| Formula | Case | Theory | Remark | Back-bond strength as mean ICOHP before modification, Ir–Ir bonds that stay intact at surface Ir bonding to 1 added O [eV] | ⟨ICOHP⟩ of intact Ir–Ir backbonds, after modification, surface Ir with 1 added O [eV] |
|---|---|---|---|---|---|
| O/Ir(100) with 20.4 O atoms nm⁻² adsorbed on the originally clean surface | surface unit cell of 1.18 nm² | r²SCAN+rVV10 | a rebuilt layer, which a real surface needn't reach; from a provisional projection; r2SCAN+rVV10's magnetism here may be an artefact; this coverage is unstable against its neighbours, or a lower structure was missed | -1.46 | -1.49 |